Simulation summary

Calculations on an O atom (bonded to 1 In and 2 Zn at 1.89 to 2.07 Å) in amorphous InGaZnO4 generated with a cooling rate of 270 K/ps (defect-free, quenched sample 7) with DFT (r2SCAN) (remark: such values missed their lab check; a learned potential made the glass) yield a ¹⁷O quadrupole coupling constant (C_Q) of 3.78 MHz and an EFG tensor asymmetry of 0.55.